O_i defect in amorphous In-Ga-Zn oxide, cation ratio In:Ga:Zn = 4:1:1, Fermi level at the CBM, chemical potential set by ½O<sub>2</sub>, site forming a peroxide-type O–O dimer in the 0 charge state, one atom with bond lengths of 2.01 Å to Zn and 2.21 and 2.65 Å to In, the other 2.20 and 2.26 Å to In / HISS (remark: a learned potential made the glass; not checked against measurements, and a related check on crystals missed; one site in one model) / formation energy in charge state -2: -1.37 eV